Calculated properties

According to r2SCAN, Ba6SSeTe4 (#12) has a density of 4.904 g/cm³, a mean distance to the nearest neighbour of 3.405 Å, a lattice constant a of 25.35 Å, a lattice constant b of 4.861 Å, a lattice constant c of 8.420 Å and a β of the conventional cell of 109.4 °.